According to rev-vdW-DF2, the SiH4 adsorbate on Rh(211) precovered with acetylacetonate (acac) at an areal density of 1.7 nm⁻² (1.78 nm² cell, acac: acetylacetonate) (remark: an adsorbed state may be short-lived; only a state on top of the layer, and a chemisorbed one may have been missed; it may split as it lands) has a q_Bader(ads) of 0.01 e, a work-function difference between the surface with and without the adsorbate of 0.13 eV and a largest harmonic frequency of the adsorbed species of 2217 cm^-1.
According to rev-vdW-DF2, MoI4 adsorbed on Si-terminated Mo3Si(110) precovered with 17.7 Mo per nm² (1.35 nm² cell) (remark: an adsorbed state may be short-lived; it may split as it lands) has a q_Bader(ads) of -1.31 e, a work-function difference between the surface with and without the adsorbate of -0.12 eV and a largest harmonic frequency of the adsorbed species of 219 cm^-1.
At the r2SCAN+rVV10 level, Ta(NtBu)(NEt2)3 adsorbed on hydroxylated wurtzite ZnO(0001), with 5.6 bridging OH per nm² (0.69 intact molecules per nm²) (remark: partly dissociated, with a bond stretched by over 18%; the slab has an unscreened polarization field; a bond of the surface opens) shows a total Bader charge summed over the adsorbate atoms, net of nuclear charge of 0.03 e and a VL shift upon adsorption of 0.97 eV.
According to rev-vdW-DF2, CH adsorbed on Ir(211) with an O precoverage of 3.7 nm⁻² (1.09 nm² of surface per periodic cell) has a q_Bader(ads) of -0.27 e, a work-function difference between the surface with and without the adsorbate of -0.14 eV and a largest harmonic frequency of the adsorbed species of 3015 cm^-1.
According to rev-vdW-DF2, O2 on Ru(10-15) with 2.2 TMM nm⁻² preadsorbed (1.35 nm² cell, tmm: trimethylenemethane) (remark: the layer rearranges into a lower form than its reference; an adsorbed state may be short-lived; it may split as it lands; the search may have missed a lower arrangement of the layer) has a q_Bader(ads) of -0.86 e, a work-function difference between the surface with and without the adsorbate of 0.30 eV and a largest harmonic frequency of the adsorbed species of 549 cm^-1.
According to rev-vdW-DF2, Ti(N(CH3)2)3Cp adsorbed on Si-terminated C54-TiSi2(111) precovered with 3.3 N(CH3)2 per nm² (1.82 nm² of surface per periodic cell) has a q_Bader(ads) of -0.03 e, a work-function difference between the surface with and without the adsorbate of -0.03 eV and a largest harmonic frequency of the adsorbed species of 3149 cm^-1.
At the r2SCAN+rVV10 level, dicobalt hexacarbonyl tert-butylacetylene adsorbed on Ge(100)-(2×1), with one OH and one H on each dimer, and every OH on the same side of the row (0.78 intact molecules per nm²) shows a total Bader charge summed over the adsorbate atoms, net of nuclear charge of -0.03 e and a VL shift upon adsorption of 0.12 eV.
According to r2SCAN+rVV10, acetylacetone (enol) adsorbed on bare amorphous Al2O3 (0.90 intact molecules per nm²) (remark: one small patch, and a learned potential made the glass; at best metastable, as a reacted form is lower in r2SCAN+rVV10) has a total Bader charge summed over the adsorbate atoms, net of nuclear charge of -0.31 e and a VL shift upon adsorption of -0.88 eV.
At the r2SCAN+rVV10 level, AsH3 adsorbed on hydroxylated bixbyite Y2O3(111) with 3.1 × 10¹⁴ bridging OH per cm² (0.52 intact molecules per nm²) shows a total Bader charge summed over the adsorbate atoms, net of nuclear charge of -0.01 e and a VL shift upon adsorption of -0.10 eV.
At the rev-vdW-DF2 level, SiH4 on the Si-terminated tetragonal MoSi2(112) surface at an initial Br coverage of 6.5 atoms/nm² (1.24 nm² of surface per periodic cell) (remark: the surface itself rearranges; the layer has a lower arrangement that the search missed) shows a q_Bader(ads) of -0.01 e, a work-function difference between the surface with and without the adsorbate of 0.00 eV and a largest harmonic frequency of the adsorbed species of 2187 cm^-1.
At the rev-vdW-DF2 level, the SiH4 adsorbate on Mo(110) precovered with acetylacetonate (acac) at an areal density of 2.3 nm⁻² (1.75 nm² cell, acac: acetylacetonate) (remark: an adsorbed state may be short-lived; it may split as it lands; the layer has a lower arrangement that the search missed) shows a q_Bader(ads) of -0.71 e, a work-function difference between the surface with and without the adsorbate of -0.05 eV and a largest harmonic frequency of the adsorbed species of 2094 cm^-1.
At the rev-vdW-DF2 level, Al(dmap)(CH3) adsorbed on Al-terminated θ-CuAl2(001) precovered with 3.3 dmap per nm² (1.83 nm² cell, dmap: 1-dimethylamino-2-propoxide) shows a q_Bader(ads) of -0.03 e, a work-function difference between the surface with and without the adsorbate of -0.11 eV and a largest harmonic frequency of the adsorbed species of 3042 cm^-1.
According to rev-vdW-DF2, SiHI2 on Ni/Si-terminated NiSi(111) with 1.9 Me-amd nm⁻² preadsorbed (1.54 nm² cell, Me-amd: N,N'-dimethylacetamidinate) (remark: the layer rearranges into a higher form than its reference, and a lower one may exist; the search may have missed a lower arrangement of the layer) has a q_Bader(ads) of -0.46 e, a work-function difference between the surface with and without the adsorbate of 0.08 eV and a largest harmonic frequency of the adsorbed species of 2073 cm^-1.
At the r2SCAN+rVV10 level, SiH(NMe2)3 adsorbed on bare hexagonal La2O3(0001) (0.83 intact molecules per nm²) shows a total Bader charge summed over the adsorbate atoms, net of nuclear charge of 0.11 e and a VL shift upon adsorption of -0.08 eV.
At the r2SCAN+rVV10 level, aniline adsorbed on fluorinated rutile GeO2(110), with 5.6 terminal F and 5.6 bridging F per nm² (0.93 intact molecules per nm²) (remark: the gap nearly closes, so it's sensitive to the cell and method) shows a total Bader charge summed over the adsorbate atoms, net of nuclear charge of 0.59 e, a VL shift upon adsorption of -1.89 eV and a modulus of the adsorbate's Hirshfeld-projected spin magnetic moment of 0.56 μB.
According to r2SCAN+rVV10, RuO4 on the (0001) surface of θ-TaN with a full NH layer in the positions of the next N (1.12 intact molecules per nm²) (remark: an idealized termination; a bond of the surface opens) has a total Bader charge summed over the adsorbate atoms, net of nuclear charge of -1.78 e, a ΔΦ_ads of 2.34 eV and a modulus of the adsorbate's Hirshfeld-projected spin magnetic moment of 0.80 μB.
According to rev-vdW-DF2, SiH2CH3 adsorbed on the Si-terminated TaSi2(10-12) surface pre-covered by 9.2 Cl nm⁻² (1.53 nm² of surface per periodic cell) (remark: the surface itself rearranges; the layer rearranges into a higher form than its reference, and a lower one may exist; an adsorbed state may be short-lived; the layer has a lower arrangement that the search missed; may include a further rebuilding of the surface; the layer is metastable) has a q_Bader(ads) of 0.40 e, a work-function difference between the surface with and without the adsorbate of -0.45 eV and a largest harmonic frequency of the adsorbed species of 3042 cm^-1.
At the rev-vdW-DF2 level, CHNH2 adspecies on the Al termination of NiAl(100) shows a q_Bader(ads) of -1.50 e, a ΔΦ (after minus before adsorption) at one adsorbate per 1.0 nm² of -0.53 eV and a largest harmonic frequency of the adsorbed species of 3315 cm^-1.
At the rev-vdW-DF2 level, CoCp(CO)2 adsorbed on Co/Si-terminated CoSi(100) precovered with 5.1 I per nm² (1.56 nm² of surface per periodic cell) shows a q_Bader(ads) of -0.08 e, a work-function difference between the surface with and without the adsorbate of -0.52 eV and a largest harmonic frequency of the adsorbed species of 3150 cm^-1.
At the rev-vdW-DF2 level, CH2CCHC(CH)O* on Al/Ru-terminated RuAl(110) shows a q_Bader(ads) of -1.97 e, a ΔΦ (after minus before adsorption) at one adsorbate per 1.01 nm² of -0.17 eV and a largest harmonic frequency of the adsorbed species of 3004 cm^-1.
According to rev-vdW-DF2, Ni(CH2CHCH2)2 adsorbed on the Si-terminated NiSi2(111) surface pre-covered by 7.8 H nm⁻² (1.15 nm² of surface per periodic cell) (remark: the layer rearranges into a higher form than its reference, and a lower one may exist) has a q_Bader(ads) of -1.22 e, a work-function difference between the surface with and without the adsorbate of -0.79 eV and a largest harmonic frequency of the adsorbed species of 3103 cm^-1.
According to rev-vdW-DF2, IrF6 adsorbed on Si-terminated IrSi(011) (axes b < a < c) precovered with 5.1 F per nm² (1.57 nm² of surface per periodic cell) (remark: an adsorbed state may be short-lived) has a q_Bader(ads) of -1.13 e, a work-function difference between the surface with and without the adsorbate of 0.70 eV and a largest harmonic frequency of the adsorbed species of 657 cm^-1.
According to rev-vdW-DF2, atomic I adsorbed on Ni-terminated δ-Ni2Si(100) (axes b < a < c) precovered with 15.3 Si per nm² (1.05 nm² cell) has a q_Bader(ads) of -0.43 e, a work-function difference between the surface with and without the adsorbate of 0.22 eV and a largest harmonic frequency of the adsorbed species of 120 cm^-1.
At the r2SCAN+rVV10 level, Pt(MeCp)Me3 adsorbed on bare rutile TiO2(110) (coverage 0.87 per nm², intact) shows a total Bader charge summed over the adsorbate atoms, net of nuclear charge of 0.09 e and a VL shift upon adsorption of -0.93 eV.
According to rev-vdW-DF2, AlI3 on the Al/Co-terminated (110) surface of CoAl at an initial I coverage of 3.3 atoms nm⁻² (0.91 nm² of surface per periodic cell) has a q_Bader(ads) of 0.08 e, a work-function difference between the surface with and without the adsorbate of 0.46 eV and a largest harmonic frequency of the adsorbed species of 390 cm^-1.